| formula | space group | functional | result |
|---|---|---|---|
| RbGaPaCl6 | P-31c | r2SCAN+rVV10 | calculated band gap 1.25 eV |
| manganese aluminum telluride MnAl2Te4 | I-42m, No. 121 | r2SCAN+rVV10 | energy above hull 10 meV/atom; cohesive energy 3.53 eV/atom; density 4.70 g/cm³; formation energy with spin-orbit coupling -0.529 eV/atom |
| lanthanum niobium iridium germanide La2NbIr4Ge3 | P-4m2, No. 115 | r2SCAN | unscreened plasma energy of free electrons 2.26 eV; least unscreened plasma energy over polarisations 1.35 eV; lowest plasmon 15.45 eV; sunlight absorbed by an opaque piece 51 %; daylight through a 10 nm film 26 %; width of hyperbolic range 0.00 eV |
| intermetallic PrPdIn | P-62m, No. 189 | r2SCAN | electrons per atom (filled shells, Pr 5d) 2.1; band centre from the Fermi level (filled shells, Pr 5d) -2.14 eV; electrons per atom (filled shells, Pd 4d) 9.3; band centre from the Fermi level (filled shells, Pd 4d) -3.22 eV; electrons per atom (filled shells, In 5s) 1.2; band centre from the Fermi level (filled shells, In 5s) -5.62 eV |
| CuGaTiTe3 | P21/m | r2SCAN+rVV10 | permittivity at 633 nm (ε1) 10; permittivity at 633 nm (ε2) 22 |
| intermetallic Ba2Au3Zn | Fmmm, No. 69 | r2SCAN | mean Bader basin volume (Ba) 27.2 Å³; mean Bader basin volume (Au) 31.3 Å³; mean Bader basin volume (Zn) 20.9 Å³ |
| cesium potassium tungsten selenide CsKWSe4 | P2_1/m, No. 11 | r2SCAN+rVV10 | nearest neighbours (W–Se) 2.31 Å; nearest neighbours (K–Se) 3.31 Å; nearest neighbours (Cs–Se) 3.63 Å |
| Rb2TlBi | P21/m | r2SCAN+rVV10 | band centre from the valence band top (filled shells, Bi 6s) -9.79 eV; electrons per atom (filled shells, Bi 6p) 4.0; band centre from the valence band top (filled shells, Bi 6p) -0.95 eV |